Relaxed structures from a DFT study of an adlayer of EtCp on Al-terminated Ni2Al3(10-11)

They can include metastable forms and reference structures, such as a clean host or a free molecule. Learned potentials proposed many of the starting structures, and made any amorphous part.

A slab (Al96C63H81Ni48), relaxed in rev-vdW-DF2 with the first 80 atoms held:
288
Lattice="14.4624 0 0 -5.5086 13.3723 0 0 0 30" pbc="T T F"
Al 3.022 0.398 6
Al 11.372 2.069 6
Al 5.26 3.741 6
Al -0.852 5.412 6
Al 7.498 7.084 6
Al 1.386 8.755 6
Al 9.737 10.427 6
Al 3.625 12.099 6
Al 5.679 1.039 6.107
Al 8.526 1.554 6.054
Al -0.432 2.711 6.107
Al 2.414 3.226 6.054
Al 7.918 4.382 6.107
Al 10.764 4.897 6.054
Al 1.806 6.054 6.107
Al 4.652 6.569 6.054
Al 10.156 7.725 6.107
Al -1.46 8.24 6.054
Al 4.044 9.397 6.107
Al 6.891 9.912 6.054
Al -2.068 11.068 6.107
Al 0.779 11.583 6.054
Al 6.283 12.74 6.107
Al -5.333 13.255 6.054
Ni 1.365 1.507 7.418
Ni 9.716 3.178 7.418
Ni 3.604 4.85 7.418
Ni -2.508 6.521 7.418
Ni 5.842 8.193 7.418
Ni -0.27 9.864 7.418
Ni 8.081 11.536 7.418
Ni 1.969 13.207 7.418
Ni 10.133 0.478 7.528
Ni 4.022 2.149 7.528
Ni 12.372 3.821 7.528
Ni 6.26 5.492 7.528
Ni 0.148 7.164 7.528
Ni 8.498 8.835 7.528
Ni 2.386 10.507 7.528
Ni -3.725 12.178 7.528
Al 5.819 0.945 8.839
Al -0.292 2.617 8.839
Al 8.058 4.288 8.839
Al 1.946 5.96 8.839
Al 10.296 7.631 8.839
Al 4.184 9.303 8.839
Al -1.928 10.974 8.839
Al 6.423 12.646 8.839
Al 2.973 0.43 8.892
Al 8.477 1.587 8.946
Al 11.324 2.102 8.892
Al 2.365 3.258 8.946
Al 5.212 3.773 8.892
Al 10.716 4.929 8.946
Al -0.9 5.445 8.892
Al 4.604 6.601 8.946
Al 7.45 7.116 8.892
Al -1.508 8.273 8.946
Al 1.338 8.788 8.892
Al 6.843 9.944 8.946
Al 9.689 10.459 8.892
Al 0.73 11.616 8.946
Al 3.577 12.131 8.892
Al -5.381 13.287 8.946
Ni 10.275 0.383 10.257
Ni 4.163 2.054 10.257
Ni 12.514 3.726 10.257
Ni 6.402 5.397 10.257
Ni 0.29 7.069 10.257
Ni 8.64 8.74 10.257
Ni 2.529 10.412 10.257
Ni -3.583 12.083 10.257
Ni 12.932 1.025 10.366
Ni 6.82 2.696 10.366
Ni 0.708 4.368 10.366
Ni 9.058 6.04 10.366
Ni 2.946 7.711 10.366
Ni -3.166 9.383 10.366
Ni 5.185 11.054 10.366
Ni -0.927 12.726 10.366
Al 10.845 4.87 11.619
Al 4.732 6.493 11.6
Al -1.396 8.184 11.615
Al 0.857 11.533 11.629
Al 5.808 0.947 11.724
Al 8.615 1.509 11.668
Al 11.242 2.161 11.689
Al 2.466 3.154 11.673
Al 5.159 3.766 11.735
Al 7.38 7.15 11.682
Al 4.149 9.33 11.728
Al 6.992 9.872 11.658
Al 9.636 10.503 11.732
Al 6.354 12.684 11.732
Al -5.24 13.218 11.683
Al -0.34 2.659 11.774
Al 7.984 4.36 11.765
Al -0.939 5.482 11.787
Al 1.905 5.982 11.754
Al 10.217 7.69 11.794
Al 1.289 8.794 11.761
Al -1.995 10.991 11.765
Al 3.549 12.164 11.79
Al 2.941 0.473 11.859
Ni 13.02 0.94 13.149
Ni 3.184 7.582 13.101
Ni 8 11.599 13.108
Ni 6.999 2.61 13.213
Ni 9.595 3.293 13.17
Ni 3.601 4.844 13.171
Ni 9.268 5.935 13.188
Ni -2.584 6.572 13.187
Ni 5.836 8.3 13.176
Ni -2.994 9.229 13.237
Ni -0.334 9.9 13.176
Ni 5.319 10.914 13.155
Ni -0.831 12.591 13.162
Ni 1.968 13.266 13.233
Ni 1.217 1.524 13.29
Ni 0.844 4.31 13.269
Al 11.285 2.09 14.309
Al 5.049 6.411 14.313
Al 7.667 7.296 14.274
Al -1.211 8.091 14.324
Al 5.718 0.938 14.44
Al 2.544 3.089 14.449
Al 11.094 4.724 14.356
Al 1.569 8.903 14.422
Al 9.774 10.422 14.395
Al 0.926 11.475 14.358
Al 8.665 1.479 14.542
Al 5.364 3.824 14.471
Al 3.515 11.846 14.538
Al 6.354 12.64 14.512
Al -0.78 5.503 14.577
Al 2.127 5.981 14.557
Al 7.043 9.952 14.608
Al -5.356 13.14 14.626
Al 2.873 0.252 14.71
Al -0.465 2.603 14.689
Al 8.05 4.429 14.722
Al 4.192 9.186 14.653
Al -1.946 10.917 14.731
Al 10.33 7.57 14.829
C 10.33 1.259 15.98
C -0.301 7.28 16.002
C 1.124 7.845 16.088
C 5.381 13.221 16.169
C 5.077 1.23 16.334
C 3.131 2.632 16.347
C 9.048 10.732 16.262
H -1.023 8.015 16.448
C 3.546 1.145 16.528
H 10.966 2.043 16.458
H 8.816 5.764 16.484
C 1.948 6.606 16.482
H 5.166 9.891 16.543
C 4.13 12.409 16.507
C 8.963 1.254 16.647
H 0.09 3.665 16.551
C 7.617 10.289 16.616
H -1.28 12.141 16.6
C 8.996 12.232 16.586
C 5.454 2.607 16.653
C 4.344 3.423 16.654
C 4.444 9.065 16.718
C -0.576 2.801 16.762
C 8.307 4.83 16.789
C -0.275 6.007 16.814
H 10.687 8.813 16.838
C -1.562 11.096 16.807
H -4.502 12.701 16.833
H 5.63 0.463 16.891
H 2.246 2.917 16.93
H 6.462 2.931 16.897
H 4.347 4.479 16.937
H 2.936 6.792 16.921
C 10.395 7.747 16.947
H 1.178 8.537 16.941
H 7.505 9.236 16.881
H 0.527 10.239 16.928
H 11.988 4.02 17.024
H 9.7 10.257 17.015
H 4.281 11.476 17.044
H 6.08 13.222 17.029
H 8.531 2.143 17.109
H 6.075 7.542 17.104
C 3.18 13.331 17.068
H 6.208 5.611 17.15
C 1.03 5.769 17.226
H -1.143 5.57 17.301
C 12.674 3.287 17.447
H 8.153 7.865 17.414
C 5.137 7.983 17.434
H 2.632 10.235 17.428
C -0.462 10.303 17.377
H 10.166 3.775 17.549
C 7.06 5.058 17.534
H 1.004 1.433 17.623
C 3.361 9.453 17.631
H 1.442 12.196 17.647
C 8.011 12.319 17.646
C 9.132 4.059 17.726
H -1.999 7.177 17.697
C 9.15 7.604 17.746
C 7.244 11.181 17.714
C 0.064 1.948 17.772
C 11.396 7.109 17.831
C -2.634 10.959 17.807
H -3.567 11.5 17.801
C 3.295 0.663 17.986
H 2.267 0.298 18.128
C 2.111 12.981 18.05
H 7 0.496 18.247
H 2.522 4.612 18.206
H -1.586 13.154 18.175
H 7.933 13.158 18.329
C 1.476 4.914 18.37
H 0.871 4.001 18.464
C -0.874 9.691 18.539
H 5.319 10.605 18.502
C 12.621 2.765 18.712
C 7.121 4.399 18.732
C 4.531 7.762 18.653
C 3.417 8.676 18.756
C -2.233 10.112 18.797
C -0.668 1.947 18.933
C 8.418 3.776 18.867
C 9.409 6.966 18.922
H 0.78 8.395 18.913
C 6.342 10.812 18.85
C 10.82 6.659 18.987
C 3.604 1.663 19.111
H 4.657 1.982 19.103
H 2.978 2.567 19.058
H 6.692 9.834 19.235
H 3.258 11.552 19.263
C -0.12 8.756 19.428
C 2.702 12.491 19.384
H 11.84 2.952 19.451
H 6.311 4.315 19.455
H 6.02 6.551 19.564
H -0.746 7.866 19.614
H 2.753 8.756 19.615
H -2.84 9.786 19.643
H 5.939 12.808 19.641
H 9.521 2.139 19.679
C 1.407 5.669 19.71
H 4.394 5.886 19.695
H 1.97 6.61 19.669
H 8.664 6.682 19.666
C 4.973 6.83 19.742
H 3.384 13.242 19.806
H -1.901 5.816 19.891
C 8.877 2.96 20.045
H 0.367 5.897 19.98
C 6.287 11.822 19.991
H 0.461 0.535 20.087
H 3.41 1.184 20.084
H 1.89 12.321 20.107
C -0.298 1.32 20.246
C 11.511 6.027 20.155
H 7.044 1.789 20.293
H 11.051 5.045 20.364
H 1.837 5.043 20.506
H 7.276 11.956 20.453
H 0.945 10.229 20.636
H 13.284 0.823 20.685
H 9.526 3.575 20.696
C 0.265 9.375 20.777
H 5.59 11.48 20.771
C 7.74 2.391 20.897
H 1.17 2.802 20.887
C 4.834 7.423 21.148
H 5.393 8.368 21.232
C 0.237 2.35 21.253
H -2.527 7.853 21.28
H -0.622 9.744 21.313
H -0.49 3.163 21.409
H 7.156 3.195 21.37
C 11.446 6.879 21.43
H 3.784 7.633 21.404
H 0.767 8.638 21.425
H 8.132 1.75 21.7
H 10.403 7.075 21.719
H 5.227 6.728 21.904
H 0.441 1.883 22.227
H -2.52 6.374 22.273

A slab (Al96C63H81Ni48), relaxed in rev-vdW-DF2 with the first 80 atoms held:
288
Lattice="14.4624 0 0 -5.5086 13.3723 0 0 0 30" pbc="T T F"
Al 3.022 0.398 6
Al 11.372 2.069 6
Al 5.26 3.741 6
Al -0.852 5.412 6
Al 7.498 7.084 6
Al 1.386 8.755 6
Al 9.737 10.427 6
Al 3.625 12.099 6
Al 5.679 1.039 6.107
Al 8.526 1.554 6.054
Al -0.432 2.711 6.107
Al 2.414 3.226 6.054
Al 7.918 4.382 6.107
Al 10.764 4.897 6.054
Al 1.806 6.054 6.107
Al 4.652 6.569 6.054
Al 10.156 7.725 6.107
Al -1.46 8.24 6.054
Al 4.044 9.397 6.107
Al 6.891 9.912 6.054
Al -2.068 11.068 6.107
Al 0.779 11.583 6.054
Al 6.283 12.74 6.107
Al -5.333 13.255 6.054
Ni 1.365 1.507 7.418
Ni 9.716 3.178 7.418
Ni 3.604 4.85 7.418
Ni -2.508 6.521 7.418
Ni 5.842 8.193 7.418
Ni -0.27 9.864 7.418
Ni 8.081 11.536 7.418
Ni 1.969 13.207 7.418
Ni 10.133 0.478 7.528
Ni 4.022 2.149 7.528
Ni 12.372 3.821 7.528
Ni 6.26 5.492 7.528
Ni 0.148 7.164 7.528
Ni 8.498 8.835 7.528
Ni 2.386 10.507 7.528
Ni -3.725 12.178 7.528
Al 5.819 0.945 8.839
Al -0.292 2.617 8.839
Al 8.058 4.288 8.839
Al 1.946 5.96 8.839
Al 10.296 7.631 8.839
Al 4.184 9.303 8.839
Al -1.928 10.974 8.839
Al 6.423 12.646 8.839
Al 2.973 0.43 8.892
Al 8.477 1.587 8.946
Al 11.324 2.102 8.892
Al 2.365 3.258 8.946
Al 5.212 3.773 8.892
Al 10.716 4.929 8.946
Al -0.9 5.445 8.892
Al 4.604 6.601 8.946
Al 7.45 7.116 8.892
Al -1.508 8.273 8.946
Al 1.338 8.788 8.892
Al 6.843 9.944 8.946
Al 9.689 10.459 8.892
Al 0.73 11.616 8.946
Al 3.577 12.131 8.892
Al -5.381 13.287 8.946
Ni 10.275 0.383 10.257
Ni 4.163 2.054 10.257
Ni 12.514 3.726 10.257
Ni 6.402 5.397 10.257
Ni 0.29 7.069 10.257
Ni 8.64 8.74 10.257
Ni 2.529 10.412 10.257
Ni -3.583 12.083 10.257
Ni 12.932 1.025 10.366
Ni 6.82 2.696 10.366
Ni 0.708 4.368 10.366
Ni 9.058 6.04 10.366
Ni 2.946 7.711 10.366
Ni -3.166 9.383 10.366
Ni 5.185 11.054 10.366
Ni -0.927 12.726 10.366
Al 8.576 1.502 11.63
Al 2.482 3.178 11.611
Al 4.727 6.533 11.61
Al -1.391 8.187 11.636
Al 6.965 9.873 11.583
Al 0.85 11.524 11.628
Al 2.917 0.477 11.695
Al 11.231 2.148 11.699
Al 5.146 3.817 11.686
Al 10.836 4.855 11.747
Al -0.96 5.493 11.709
Al 6.38 12.7 11.744
Al -5.248 13.193 11.652
Al 5.762 0.97 11.768
Al -0.365 2.665 11.771
Al 7.997 4.346 11.818
Al 1.872 6.004 11.763
Al 7.435 7.14 11.793
Al 10.232 7.654 11.806
Al 1.3 8.821 11.775
Al 4.108 9.344 11.753
Al 9.637 10.469 11.798
Al -1.994 11.012 11.764
Al 3.516 12.153 11.772
Ni 5.788 8.216 13.109
Ni 5.335 10.971 13.118
Ni 13.111 0.915 13.185
Ni 1.293 1.55 13.158
Ni 6.99 2.561 13.192
Ni 0.927 4.219 13.202
Ni 3.516 4.918 13.159
Ni 3.103 7.593 13.231
Ni -2.986 9.259 13.193
Ni -0.346 9.897 13.169
Ni 8.024 11.65 13.207
Ni -0.758 12.568 13.222
Ni 1.881 13.228 13.231
Ni 9.639 3.306 13.316
Ni -2.572 6.533 13.268
Ni 9.216 5.944 13.4
Al 7.074 9.822 14.23
Al 2.949 0.243 14.327
Al 8.847 1.359 14.342
Al 11.476 2.185 14.305
Al 2.765 2.971 14.336
Al 5.262 3.745 14.317
Al -0.846 5.287 14.345
Al 4.963 6.383 14.321
Al -1.117 8.015 14.386
Al 0.997 11.384 14.402
Al 1.435 8.79 14.526
Al 9.837 10.582 14.51
Al 3.665 12.115 14.495
Al -5.163 13.184 14.537
Al 5.695 0.969 14.614
Al 7.499 7.154 14.629
Al 4.269 9.252 14.559
Al 6.32 12.707 14.639
Al -0.311 2.616 14.67
Al 1.865 5.953 14.664
Al 10.362 7.706 14.698
Al -1.955 10.894 14.684
Al 7.906 4.215 14.797
Al 11.008 4.789 14.79
C 7.757 9.198 16.003
C 9.2 9.676 16.213
C 1.841 10.332 16.236
C 3.19 11.072 16.181
H 7.001 9.935 16.364
H 1.136 3.05 16.521
C 4.161 9.909 16.468
H 12.711 0.317 16.576
C 5.748 1.239 16.633
H 6.184 2.25 16.572
C 0.321 2.308 16.631
C 9.888 8.365 16.643
H 0.989 10.979 16.557
H 10.086 5.736 16.672
C 2.148 5.906 16.694
H 2.707 6.859 16.651
C -1.78 10.794 16.722
H -1.03 11.62 16.674
C 6.321 13.03 16.704
H 10.237 1.278 16.824
C 11.008 5.13 16.828
C 7.595 7.936 16.791
H 5.149 10.244 16.81
H 1.722 0.547 16.92
C 7.599 4.245 16.892
H 5.93 5.795 16.865
H 3.907 4.498 17.016
H 8.458 4.94 16.96
H -0.349 9.056 17.024
H 3.228 11.768 17.044
H 7.641 0.095 17.135
H 3.621 1.849 17.115
H -2.069 6.924 17.111
H 9.242 10.406 17.05
C 0.761 0.999 17.163
H 10.839 8.481 17.179
C 2.085 9.255 17.248
C 6.581 0.257 17.331
C 10.685 0.393 17.276
C 4.457 1.184 17.324
C 2.908 4.807 17.314
H 0.121 6.709 17.325
C 8.834 7.624 17.345
H 6.654 7.673 17.272
H -1.308 3.649 17.387
C 6.378 4.942 17.366
C 3.427 9.059 17.415
C -1.182 9.632 17.413
C -0.759 2.722 17.507
C -2.472 5.997 17.516
C 0.921 5.993 17.497
H -3.472 12.089 17.467
H 10.088 3.23 17.646
C -2.825 11.24 17.657
H 7.465 11.336 17.7
C 6.595 11.992 17.712
C 10.732 4.076 17.821
H 4.531 7.28 17.837
H 1.312 8.724 17.797
H 8.538 2.415 17.926
C 7.781 3.195 17.929
C 4.522 0.228 18.307
C 0 0.707 18.297
C 0.334 13.011 18.318
C 2.203 4.31 18.39
C 4.122 8.153 18.385
C 13.494 1.749 18.459
C 5.955 4.401 18.547
C 0.959 5.033 18.474
C 4.802 13.19 18.459
C 8.968 6.904 18.649
H 8.287 6.04 18.703
C -1.744 9.482 18.658
C 5.697 12.086 18.748
C -2.265 5.516 18.781
H 9.995 6.553 18.808
H 5.011 8.693 18.762
C -2.795 10.473 18.787
C 6.836 3.314 18.914
H 0.452 10.956 18.893
H -4.957 12.069 18.863
C 11.403 4.325 18.986
H -1.795 13.316 18.977
H 9.481 0.141 19.091
H 3.639 2.917 19.143
H 5.089 4.734 19.118
H 12.7 1.728 19.202
H 1.976 2.338 19.157
H 0.174 4.815 19.194
H 2.452 7.013 19.214
C 0.814 11.937 19.25
H 1.913 11.89 19.196
C 2.603 3.227 19.343
C -5.347 12.989 19.318
H -0.709 7.747 19.364
H -1.617 5.951 19.537
C 3.28 7.647 19.555
H 7.521 8.162 19.712
H 9.184 8.805 19.733
H -3.436 10.592 19.661
H 8.12 12.739 19.712
C 8.583 7.884 19.781
C -1.211 8.636 19.778
H 6.217 10.322 19.834
H 3.646 10.576 19.885
H 5.823 1.808 20.026
C 5.705 11.282 20.017
C 6.696 2.473 20.145
H 10.795 2.615 20.114
H 2.856 8.486 20.128
H 2.082 0.25 20.18
H 7.574 1.81 20.232
H 3.901 7.049 20.239
C 11.274 3.594 20.288
H -0.405 9.213 20.273
H -3.074 7.684 20.403
C 1.053 0.033 20.5
C 4.32 11.04 20.62
H 12.271 3.392 20.719
C 0.364 12.117 20.703
C 2.458 3.636 20.814
H 8.754 7.409 20.759
C -2.235 8.241 20.843
H 6.328 11.806 20.77
H -0.734 12.09 20.785
H 9.443 4.604 20.891
H 3.857 11.984 20.945
H 0.658 0.939 20.986
H 3.066 4.526 21.04
H 1.414 3.876 21.065
H 0.71 13.075 21.119
C 10.443 4.396 21.3
H -2.644 9.128 21.348
H 0.764 11.309 21.336
H -4.417 12.604 21.254
C 6.522 3.291 21.43
H 5.614 3.91 21.386
H 2.785 2.822 21.479
H 10.92 5.362 21.526
H 4.379 10.38 21.498
H 7.377 3.963 21.596
H -1.773 7.607 21.615
H 10.324 3.846 22.246
H 6.43 2.631 22.306
